formula & symmetry & case & method & remark & result \\
\hline
gas-phase dissociative ionization e⁻ + GaMeI → GaI + CH3⁺ + 2 e⁻ & - & - & r²SCAN-D4//ωB97X-D3(BJ) & not checked against measurements & thermochemical threshold energy at 0 K 11.11 eV \\
amorphous gallium-zinc oxide (5:1 Ga:Zn) & - & O atom (bonded to 2 Ga and 1 Zn at 1.85 to 2.01 Å), melt-quench model no. 2, without defects & DFT (r2SCAN) & such values missed their lab check; a learned potential made the glass & quadrupole coupling C_Q of ¹⁷O 5.43 MHz; field-gradient asymmetry η 0.81 \\
SiH3F on the Si-terminated C49-TiSi2(021) surface (a < c < b) & - & - & detailed balance with unit sticking on r²SCAN+rVV10//rev-vdW-DF2 & the same calculation in rev-vdW-DF2 missed its lab check on binding energies & log10 of the desorption rate constant in s⁻¹ (200 °C) 12.1; log10 of the desorption rate constant in s⁻¹ (300 °C) 12.7; log10 of the desorption rate constant in s⁻¹ (400 °C) 13.0 \\
bixbyite In2O3 & - & N–Si complex (N_{O}–Si_{In}), defect charge +1, S = 1/2, In position (6 × O, d_avg = 2.19 Å), ~C1 point symmetry & DD-PBE0 on HSE06 geometries & this charge is never the stable one & net spin on all the In atoms -0.02 electrons; net spin on all the N atoms 0.91 electrons; net spin on all the O atoms 0.11 electrons; net spin on all the Si atoms 0.00 electrons \\
clean (100) surface of TiN & - & MoCl5 adsorbed on a full inhibitor layer of acetic acid (bound by AcOH → C2H3O2* + ½ H2; 5.6 per nm²), less one molecule per cell,, 1.78 nm² surface unit cell & r²SCAN+rVV10 & - & shortest distance from the molecule's Cl to the surface's Ti 2.43 Å; height of the precursor's Mo above the undisturbed layer's top heavy atom 0.1 Å; net Bader charge of the adsorbed molecule -1.33 e \\
(111) face of germanium capped with hydrogen atoms & - & reaction Si3H8(g) + H* → Si2H5* + SiH4(g) (exchange with a surface group; the molecule's Si atom gives one of its own H atoms to the leaving group, and takes the surface's) at a surface Ge atom, surface cell area 1.25 nm² & transition-state theory on rev-vdW-DF2//r²SCAN+rVV10 & not checked against measurements & log10 of the rate of crossing the barrier in s⁻¹ (from the gas at 1 Torr, per free site, 300 °C) -10.3; log10 of the rate of crossing the barrier in s⁻¹ (from the gas at 1 Torr, per free site, 400 °C) -8.5; log10 of the rate of crossing the barrier in s⁻¹ (from the gas at 1 Torr, per free site, 500 °C) -7.2; log10 of the rate constant of crossing the barrier in s⁻¹ (from the adsorbed state, 300 °C) -1.3; log10 of the rate constant of crossing the barrier in s⁻¹ (from the adsorbed state, 400 °C) 0.7; log10 of the rate constant of crossing the barrier in s⁻¹ (from the adsorbed state, 500 °C) 2.1 \\
HfZrO4 & Pc & Cu substitutional on Hf, polar orthorhombic phase, Hf and Zr in alternate (001) planes, charge -1, spin 1, about C1 symmetry, nucleus: Zr with 7 O at 2.04 to 2.28 Å, 3.5 Å from the atom with the most spin & hybrid DFT (HSE06) & hardly checked against measurements for such a metal; the isotropic part lacks core polarization & axial ⁹¹Zr hyperfine coupling b (A∥ = a + 2b) -1.45 MHz \\
gas-phase dissociative electron attachment e⁻ + SiHMe(OEt) → SiMe(OEt) + H⁻ & - & - & r²SCAN-D4//ωB97X-D3(BJ) & not checked against measurements & thermochemical threshold energy at 0 K 1.81 eV \\
reactant complex of the gas-phase reaction Hf(CH3O)3Cp + Si(OH)(NH2)3 → Hf(OSi(NH2)3)(CH3O)3 + CpH & - & singlet; second reactant: a molecular model of a silanol on nitride; surface modeled: silicon nitride & r²SCAN-D4//ωB97X-D3(BJ) & not checked against measurements & enthalpy at 298 K relative to the separated reactants -61.9 kJ/mol \\
C & Fd-3m & fully relaxed (111)[1-10] shear deformation & DFT (PBEsol) & - & true shear stress (at 1.4% shear strain) 6.94 GPa; true shear stress (at 3.5% shear strain) 17.3 GPa; true shear stress (at 7% shear strain) 34.2 GPa; true shear stress (at 10.5% shear strain) 50.4 GPa; true shear stress (at 14% shear strain) 65.3 GPa; true shear stress (at 17.5% shear strain) 78.6 GPa \\
amorphous oxide with a metal composition of In:Ga:Zn = 1:1:2 & - & Zn atom (bonded to 4 O; 3.69 Å from the defect) at interstitial H (charge -1; as a hydroxyl; nearest metals Zn at 2.3 Å, Zn at 2.4 Å, In at 2.5 Å, Zn at 2.8 Å and Zn at 3.1 Å) & DFT (r2SCAN) & not checked against measurements; a learned potential made the glass; metals trap two of the electrons, and in HSE06 such forms are almost never as stable as charge +1; without the cell's charged background, about 0.2 eV higher per unit of positive charge; with the core hole its sign may differ & initial-state Zn 1s binding-energy shift (relative to its element's mean in the defect-free film) -0.55 eV; initial-state Zn 1s binding-energy shift (relative to the same atom without the defect) -0.10 eV \\
monoclinic ZrO2 & - & C–C complex (C_{O}–C_{O}), charge -2, on the O site with 4 Zr at 2.15 to 2.27 Å and the O site with 3 Zr at 2.05 to 2.16 Å, atom: C with 1 C at 1.52 Å and 4 Zr at 2.14 to 2.73 Å, part of the defect & PBEsol ΔSCF on r²SCAN geometries & such values missed their lab check; less sure, as charge may have moved towards the hole & core-level C 1s binding-energy shift (relative to interstitial C at charge +4) -9.68 eV \\
aqueous complexation reaction [In(H2O)6]³⁺ + C6H5O⁻ = [In(C6H5O)(H2O)5]²⁺ + H2O & - & ligand, in any protonation state: phenolate & r²SCAN-D4/SMD//B3LYP-D4 with 12 explicit outer waters & the same calculation in ωB97M-V/SMD missed its lab check; the method's mean absolute error on like measurements is 1.9 log units & log10 of the binding constant at 25 °C 5.1 \\
the gas-phase dissociative ionization e⁻ + AlCl2(AsH3) → AlCl2⁺ + AsH3 + 2 e⁻ & - & - & ωB97M-V//ωB97X-D3(BJ) & not checked against measurements & thermochemical threshold energy at 0 K 8.09 eV \\
anatase TiO2:Hf (1 Hf_Ti per 8 f.u.) & - & (001) film, -2% epitaxial strain, P-42m structure & DFT (PBEsol) & not checked against measurements; its symmetry isn't settled & strain energy relative to the stress-free cell 24.2 meV per formula unit; mean in-plane stress (positive if tensile) -5.5 GPa \\
polar orthorhombic (Pca21) ZrO2 with Gd on 6.25% of the cation sites and compensating vacancies on 1.56% of the O sites & - & (111) film at 0% biaxial strain, one quasi-random Zr30Gd2O63 cell & DFT (PBEsol) & not checked against measurements & mean static permittivity (at fixed strain) 27.8; static permittivity normal to the film (at fixed strain) 27.0; mean optical permittivity 5.42; static permittivity along the long axis a (at fixed strain) 22.5; static permittivity along b (at fixed strain) 29.0; static permittivity along the polar axis c (at fixed strain) 31.9 \\